Simulation summary

hybrid DFT (HSE06) gives Br on O's site in PbZrO3 (Pbam) (on the 4f site with 2 Zr neighbours at a mean 2.05 Å) a d_min(Br–Zr), q = +1 of 2.57 angstrom, an off-centre displacement of the Br atom at charge +1 of 0.15 angstrom, a d_min(Br–Zr), q = -1 of 2.61 angstrom and an off-centre displacement of the Br atom at charge -1 of 0.15 angstrom.